With transition-state theory on r2SCAN+rVV10, we obtain for the reaction Ru(chd)(CO)3 → Ru(chd)(CO)2* + CO* (Ru(chd)(CO)3 = tricarbonyl(1,3-cyclohexadiene)ruthenium) at a full inhibitor layer of pyridine (bound by pyridine → C5H4N* + ½ H2; 4.5 per nm²), less one molecule per cell, on bare (100) face of TiN (10 Pa gas pressure, 1.78 nm² cell) (remark: not checked against measurements; the product can fall back, so it assumes a further step that takes 1 s; with estimated vibrations) a log10 of net reaction events per site per second at 150 °C, disregarding competing reactions of -17.1, a log10 of net reaction events per site per second at 250 °C, disregarding competing reactions of -16.8 and a log10 of net reaction events per site per second at 350 °C, disregarding competing reactions of -16.5. Calculations on the reaction [C2H3O2]* + Mo(cht)(CO)3 → [C2H3O2]Mo(cht)(CO)2* + CO (Mo(cht)(CO)3 = tricarbonyl(cycloheptatriene)molybdenum) at a full inhibitor layer of acetic acid (bound by AcOH + OH* → C2H3O2* + H2O; 3.4 per nm²) on amorphous SiO2 with 4.1 OH per nm² (1.45 nm² cell, gas at 10 Pa) with transition-state theory on ωB97M-V//r2SCAN+rVV10 (remark: not checked against measurements; an unconfirmed saddle; one patch of a glass that a learned potential made; the slab has a lower form; with estimated vibrations) yield a log10 of net reaction events per site per second at 150 °C, disregarding competing reactions of -10.4, a log10 of net reaction events per site per second at 250 °C, disregarding competing reactions of -8.6 and a log10 of net reaction events per site per second at 350 °C, disregarding competing reactions of -7.3. With transition-state theory on rev-vdW-DF2//r2SCAN+rVV10, we obtain for the reaction HfCl4 → HfCl3* + Cl* at a full inhibitor layer of diethyl sulfide (bound by Et2S → C2H5S* + C2H5*; 2.5 per nm²), less one molecule per cell, on bare Ru(0001) (1.57 nm² cell, gas at 10 Pa) (remark: not checked against measurements; an unconfirmed saddle; the product can fall back, so it assumes a further step that takes 1 s; with estimated vibrations) a log10 of net reaction events per site per second at 150 °C, disregarding competing reactions of 1.1, a log10 of net reaction events per site per second at 250 °C, disregarding competing reactions of 1.0 and a log10 of net reaction events per site per second at 350 °C, disregarding competing reactions of 0.9. With transition-state theory on rev-vdW-DF2//r2SCAN+rVV10, we obtain for the reaction BuSH → SBu* + H* (by S-H scission; BuSH = butanethiol) on bare Cu(110) (1.08 nm² cell, gas at 10 Pa) (remark: this method missed its lab check on sticking probabilities; assumes that the H is carried off) a log10 of net reaction events per site per second at 150 °C, disregarding competing reactions of 4.4, a log10 of net reaction events per site per second at 250 °C, disregarding competing reactions of 4.4, a log10 of net reaction events per site per second at 350 °C, disregarding competing reactions of 4.3 and a log10 of net reaction events per site per second at 450 °C, disregarding competing reactions of 4.3. With transition-state theory on rev-vdW-DF2//r2SCAN+rVV10, we obtain for the reaction O-[C3H9Si]* + MoO2Br2 → O-MoO2Br* + [C3H9Si]Br at a full inhibitor layer of (dimethylamino)trimethylsilane (bound by SiMe3(NMe2) + H* → SiC3H9* + C2H7N; 2.7 per nm²), less one molecule per cell, on a-Al$_{2}$O$_{3}$ (7.2 OH/nm²) (10 Pa gas pressure, 1.11 nm² cell) (remark: not checked against measurements; one patch of a glass that a learned potential made; the slab has a lower form; with estimated vibrations) a log10 of net reaction events per site per second at 250 °C, disregarding competing reactions of -3.8, a log10 of net reaction events per site per second at 400 °C, disregarding competing reactions of -3.0 and a log10 of net reaction events per site per second at 550 °C, disregarding competing reactions of -2.5. Calculations on the reaction Ru(tmm)(CO)3 → C7H5O3Ru* + H* (by C-H scission; Ru(tmm)(CO)3 = tricarbonyl(trimethylenemethane)ruthenium) at a full inhibitor layer of butanal (bound by butanal → C4H7O* + ½ H2; 5.9 per nm²), less one molecule per cell, on clean Mo(110) surface (10 Pa gas pressure, 1.54 nm² cell) with transition-state theory on rev-vdW-DF2//r2SCAN+rVV10 (remark: not checked against measurements; an unconfirmed saddle; the inhibitors move aside, over an unknown barrier; with estimated vibrations) yield a log10 of net reaction events per site per second at 150 °C, disregarding competing reactions of -23.2, a log10 of net reaction events per site per second at 250 °C, disregarding competing reactions of -19.4 and a log10 of net reaction events per site per second at 350 °C, disregarding competing reactions of -16.7. With transition-state theory on r2SCAN+rVV10, we obtain for the reaction C4H7O* + H2O → butanal + OH* at a full inhibitor layer of butanal (bound by butanal → C4H7O* + ½ H2; 4.0 per nm²) on bare W(110) (1.48 nm² cell, gas at 10 Pa) (remark: this method missed its lab check on layers' densities and losses; a higher saddle may lie on the way; other bonds change too; the loss may only thin the layer) a log10 of net reaction events per site per second at 150 °C, disregarding competing reactions of -7.5, a log10 of net reaction events per site per second at 250 °C, disregarding competing reactions of -6.0, a log10 of net reaction events per site per second at 350 °C, disregarding competing reactions of -5.0 and a log10 of net reaction events per site per second at 450 °C, disregarding competing reactions of -4.2. With transition-state theory on rev-vdW-DF2//r2SCAN+rVV10, we obtain for the reaction BuSH → SBu* + H* (by S-H scission, opening one of the surface's Si-N bonds; BuSH = butanethiol) on OH/NH-covered β-Si$_{3}$N$_{4}$(0001), with 6.0 OH nm⁻² and 6.0 NH nm⁻² (10 Pa gas pressure, 1.50 nm² cell) (remark: this method missed its lab check on sticking probabilities; a higher saddle may lie on the way; a lower path may exist; the product can fall back, so it assumes a further step that takes 1 s; the slab has a lower form; with estimated vibrations) a log10 of net reaction events per site per second at 150 °C, disregarding competing reactions of -28.3, a log10 of net reaction events per site per second at 250 °C, disregarding competing reactions of -25.7, a log10 of net reaction events per site per second at 350 °C, disregarding competing reactions of -24.0 and a log10 of net reaction events per site per second at 450 °C, disregarding competing reactions of -22.7.